Calculated properties

DFT-r2SCAN gives ilmenite-type AgBiO$_3$ an elastic constant C$_{15}$ of -0.6 GPa.
r²SCAN+U predicts that F$_6$MnNb [P$\bar{1}$] has an electron effective mass at 35° from c* of 30 m_e and a m$_e$* at 30° from c of 45 m_e.
DFT-r2SCAN predicts that Rh$_{12}$Si$_5$ [I4/m] has a minimum Rh–Si interatomic distance of 2.38 Å.
r²SCAN+U+rVV10 gives AgCl$_5$FeNa [C2/c] a mean atoms-in-molecules (AIM) charge on Na of 0.88 e, a mean atoms-in-molecules (AIM) charge on Ag of 0.62 e, a mean atoms-in-molecules (AIM) charge on Fe of 1.60 e and a mean atoms-in-molecules (AIM) charge on Cl of -0.62 e.
DFT-r2SCAN predicts that Mg8PtGe2 [C2/m] has an elastic constant C$_{11}$ of 90.1 GPa, an elastic constant C$_{12}$ of 37.1 GPa, an elastic constant C$_{13}$ of 29.2 GPa, an elastic constant C$_{22}$ of 99.5 GPa, an elastic constant C$_{23}$ of 38.8 GPa and an elastic constant C$_{33}$ of 104 GPa.
r²SCAN+U predicts that Ac$_3$O$_7$W [Cmcm] has a convex hull distance ΔE$_{hull}$ of 41 meV atom⁻¹ and a calculated density of 8.97 g/cm3.
r²SCAN+U predicts that O$_5$RaV$_2$ [Pmmn] has an E$_f$ of -2.7 eV/atom.
DFT-r2SCAN predicts that Ba$_2$O$_6$PtY [Fm$\bar{3}$m] has a PDOS(E$_F$) of barium 5d orbitals per eV per atom of Ba of 0.089, a PDOS(E$_F$) of yttrium 4d orbitals per eV per atom of Y of 0.037, a PDOS(E$_F$) of platinum 5d orbitals per eV per atom of Pt of 1.69 and a PDOS(E$_F$) of oxygen 2p orbitals per eV per atom of O of 0.43.
r²SCAN+rVV10 gives the 119Sn Mössbauer spectrum of Cl$_8$MgPbSn$_2$ [P2/m] a Sn isomer shift relative to CaSnO$_3$ or SnO$_2$ of 4.40 mm/s, a quadrupole splitting ΔE$_Q$ of Sn of 0.13 mm/s, a V$_{zz}$(Sn) of -1.37 ×10²¹ V/m² and an asymmetry parameter of the electric field gradient at Sn of 0.96.
DFT-r2SCAN gives Cr5Rh6Cu [Immm] a density of states at the Fermi level of 0.85 per eV per atom.
DFT-r2SCAN predicts that Ni$_2$PtZn [P4/mmm] has a d$_{NN}$(Ni–Ni) of 2.58 Å and a minimum Pt–Zn interatomic distance of 2.58 Å.
DFT-r2SCAN gives Na$_5$O$_6$Tc [C2/m] an effective mass of holes in the c direction of 12 m_e, a hole effective mass perpendicular to the bc plane of 20 m_e and an effective mass of holes in the b direction of 24 m_e.
r²SCAN+rVV10 gives DyPmRb$_2$Se$_4$ [P2/m] an electron effective mass along the b axis of 0.47 m_e, a m$_e$* along a of 0.51 m_e and a conduction-band effective mass normal to the (001) plane of 0.73 m_e.
DFT-r2SCAN predicts that AuBaInPd [R3m] has a density of states at the Fermi level of 0.47 per eV per atom.
DFT-r2SCAN predicts that AlMgPd$_2$Sr$_2$ [Ibam] has a width of the photon-energy range with hyperbolic dispersion of 0.00 eV and an average interband contribution to Im(ε) in the 800–2500 nm range of 33.
DFT-r2SCAN predicts that Nb$_4$Si$_3$Ta [I4/mcm] has a ρλ figure of merit along the worst transport axis of 29.4 ×10⁻¹⁶ Ω m².
DFT-r2SCAN predicts that Y2IrPt3Si4 [P-4m2] has a DOS at the Fermi level (SOC included) of 0.38 per eV per atom and a cohesive energy including spin-orbit coupling of 6.02 eV/atom.
DFT-r2SCAN gives KRhF4 [C2/c] a volume per atom of 14 Å3/atom.
DFT-r2SCAN predicts that GaMgY$_3$ [Cmcm] has a volume per atom of 26 Å3/atom.
DFT-r2SCAN predicts that AgCrSe$_2$ [R3m] has a CBM effective mass of 0.53 m_e.
r²SCAN+rVV10 gives the 121Sb Mössbauer spectrum of Au$_2$BaSbSe$_4$ [I222] a Sb isomer shift relative to InSb of -4.77 mm/s, a Mössbauer quadrupole coupling of antimony of -0.77 mm/s, a V$_{zz}$(Sb) of 1.76 ×10²¹ V/m² and an asymmetry parameter of the electric field gradient at Sb of 0.66.
DFT-r2SCAN gives InMgSnY [Pmmm] an elastic constant C$_{11}$ of 116 GPa, an elastic constant C$_{12}$ of 43.9 GPa, an elastic constant C$_{13}$ of 39.0 GPa, an elastic constant C$_{22}$ of 93.0 GPa, an elastic constant C$_{23}$ of 36.1 GPa and an elastic constant C$_{33}$ of 83.9 GPa.
DFT-r2SCAN predicts that Ga$_3$La$_2$Pd$_4$Sn [P$\bar{4}$m2] (remark: metallic, and in good metals electrons carry most of the heat) has a Pugh ratio (K/G) of 5.15, a longitudinal elastic wave velocity (v$_l$) of 3.97 km/s, a transverse acoustic velocity of 1.56 km/s, an average sound velocity of 1.77 km/s, a Debye temp. of 193 K and a κ$_L$,min of 0.53 W/(m·K).
r²SCAN shifted to the HSE06 gap predicts that B$_2$Ca$_2$MgO$_6$ [C2/m] has a direct absorption edge (α = 1 μm⁻¹) of 7.03 eV, a computed absorption onset energy minus bandgap of 0.77 eV, a direct absorption edge (α = 10 μm⁻¹) of 7.87 eV, a 589 nm absorption coefficient due to k-conserving transitions of 0.00 per μm and a theoretical maximum power conversion efficiency of a 0.5 μm thick solar cell from direct absorption of 0.0 %.